Computed values

At the LAK on r²SCAN geometries level, an O atom (bonded to 3 In and 1 Zn at 2.01 to 2.32 Å) in a-In–Ga–Zn–O with cation ratio In:Ga:Zn = 5:1:6 (defect-free quenched configuration #4) (remark: such values missed their lab check; a learned potential made the glass) shows a quadrupole coupling C_Q of ¹⁷O of 3.56 MHz.
At the ωB97M-V/SMD//B3LYP-D4 level, the aqueous cleavage of the B-O bond of [B(OH)F2-OSiH3]⁻ (a cluster model of borosilicate glass) by HF2⁻ (3 further explicit waters, etchant at 1 mol/L, an alternative to the lowest path found, dissociative path) (remark: this method missed its lab check; continuum solvation is poor at so high a charge) shows a Gibbs energy barrier at 25 °C (largest rise from the reactants or any minimum reached first) of 100.9 kJ/mol.
According to r²SCAN+rVV10, polar orthorhombic (Pca21) HfO2 with uncompensated vacancies on 3.12% of the O sites (stress-free, Hf32O62 cell) has a volume per cation site of 32.95 Å³ and a mean polar displacement of the anions from their fluorite sites of 0.302 Å.
According to r²SCAN+rVV10, P42/nmc ZrO₂ containing 6.25 cation% Ge and non-compensating O vacancies on 3.12% of the O sublattice (unstressed, disorder represented by a single Zr₃₀Ge₂O₆₂ quasirandom cell) has a density of 5.998 g/cm³ and an effective polar phonon frequency of 233 cm-1.